First-principles data

[DFT-HSE06] MnSbO2I (P21/m) (remark: not the ground state; doubtful): CBM effective mass = 0.86 mₑ
[HISS+SOC] K2HgSiS4 (I-42m, No. 121): CBM effective mass = 0.29 mₑ
[vdW-DF3-opt1] CsNaS (P-6m2, No. 187): CBM effective mass = 0.29 mₑ
[BEEF-vdW] LuTaS4 (C2/c): CBM effective mass = 0.47 mₑ
[DFT-PBEsol] Zn3Zr2TiN6 (P31m, No. 157) (remark: doubtful): CBM effective mass = 2.25 mₑ
[r²SCAN+D3(BJ)-ATM] Ba2SnGeO6 (P21): CBM effective mass = 0.45 mₑ
[rVV10] Li2Bi2O2SSe (P4mm, No. 99): CBM effective mass = 0.30 mₑ
[DFT-r2SCAN] Ga2AlAs3 (P31m, No. 157): CBM effective mass = 0.09 mₑ
[DFT-PBEsol] HgCd2Zn3Te6 (P3m1, No. 156): CBM effective mass = 0.04 mₑ
[DFT-r2SCAN] Sr2PdH4 (I4/mmm, No. 139): CBM effective mass = 0.44 mₑ
[optB86b-vdW] InB4PSb3As (P1): CBM effective mass = 0.29 mₑ
[DFT-r2SCAN] MgSnSe3 (R-3, No. 148): CBM effective mass = 0.09 mₑ